DFT results

Task: estimate the r2SCAN result for an ordered alloy with Nb on 1 of 16 Mo sites in Mo (Im-3m) (neutral Mo15Nb cell of symmetry Pm-3m, in tension along [100], other stresses relaxed) (remark: not checked against measurements; earlier instabilities weren't tested; too small to tell from the k-mesh's error).
Answer: Δσ_ideal/σ_ideal(pure host) -1.7 %